DFT results

We ran PBE0-D3(BJ) on r2SCAN+rVV10 geometries on one Ne atom in amorphous TiSi2O6 (at one cell's bottleneck, in a ring of 2 Ti, 4 Si and 6 O atoms, centred 1.91 Å from the nearest atom of the undisturbed glass, closest contact Ne to O 2.45 Å) (remark: not checked against measurements; a learned potential made the glass; counted from a lower form of the glass) and found that its E_TS − E_min for diffusion (TS: highest point of the easiest path through the glass, min: lowest-energy site) is 0.59 eV.
We ran r2SCAN on r2SCAN+rVV10 geometries on one CO2 molecule in borosilicate glass with an atomic ratio B:Si = 4:15 (modeled as Si30B8O72) (remark: not checked against measurements; the glass is a bond-switching model; in some cells a lower site may be missing) and found that its median diffusion activation energy E_D (5 cells, maximum along the most favourable pathway through the glass, measured from the most stable site) is 1.29 eV.